Formula; System; Method; Remark; ⁶⁷Zn quadrupolar coupling constant C_Q [MHz]; Asymmetry parameter of the nuclear quadrupole interaction
amorphous InGaZnO4 of low density (4.75 g/cm³); "Zn atom (with a share of the trapped electrons; neighbours O at 1.95, 2.04 and 2.04 Å; nearest metal Ga at 2.55 Å; 1.67 Å from the defect) at an O vacancy (charge 0; the missing O was bonded to 1 Ga and 2 Zn; nearest metals Ga at 1.5 Å, Zn at 1.7 Å, Zn at 2.8 Å, In at 3.1 Å and Ga at 3.6 Å)"; HSE06 on r²SCAN geometries; "such values missed their lab check; a learned potential made the glass; the sign means little, as η is near 1"; -20.8; 0.87